DFT results

- PtAu₂ [Immm]: hybrid DFT (HSE06) mean atomic volume 16.7 Å³ per atom
- La3AlC [Pm-3m]: AM05 mean atomic volume 27.1 Å³ per atom
- PbSn₂Ta₉ [C2/m]: PET-OMAD-S (machine-learned potential) mean atomic volume 18.4 Å³ per atom
- BAlNAs [R3m]: HISS mean atomic volume 12.5 Å³ per atom
- Ta2V4C3N3 [P3m1]: hybrid DFT (HSE06) mean atomic volume 9.3 Å³ per atom
- TiAu₃NaTe₄ [P4̄3m]: MS1 mean atomic volume 29.4 Å³ per atom
- In₂CdSe₄ [I422]: PET-OMat-S (machine-learned potential) mean atomic volume 27.9 Å³ per atom
- ordered In₀.₂₅Ga₀.₂₅Al₀.₅P [Amm2]: GFN1-xTB (tight binding) mean atomic volume 22.7 Å³ per atom
- Ca2HfNbN4 [P2/m]: r2SCAN+rVV10 mean atomic volume 12.4 Å³ per atom
- Ge2SSe2Te [P3m1]: rVV10 mean atomic volume 24.5 Å³ per atom
- FeCoNi3 [Cm]: DFT (PBEsol) mean atomic volume 10.5 Å³ per atom
- AuTi₂ [I4/mmm]: DFT (PBEsol) mean atomic volume 16.5 Å³ per atom